crystal  symmetry  system  method  result
monoclinic SnGe4Si  No. 8  -  HSE06  computed band gap 0.67 eV
hexagonal Ru2CoCu  No. 187  (11-20) slab, 6.5 Å film  PBEsol  magnetic moment 0.43 μB per atom